Simulation summary

## bond-breaking step that turns adsorbed CH3N(CH3)CH2C into adsorbed CH3N(CH3)CHC plus hydrogen adatom on Al/Ni-terminated NiAl(110)
harmonic transition-state theory on rev-vdW-DF2 results
remark: this method missed its lab check on barriers
base-10 logarithm of the forward reaction rate constant in s⁻¹ at 200 °C: 6.3
base-10 logarithm of the forward reaction rate constant in s⁻¹ at 300 °C: 7.5
base-10 logarithm of the forward reaction rate constant in s⁻¹ at 400 °C: 8.3
base-10 logarithm of the per-site reverse rate constant in s⁻¹ at 300 °C and unit coverages: 6.3